DFT results

A neutral Pt vacancy defect (v_Pt) in AgAl3NiPt (space group P3m1, #156) (24 atoms per supercell, pure elements as reference) was studied in DFT (PBEsol), where its E_form equals 1.35 eV.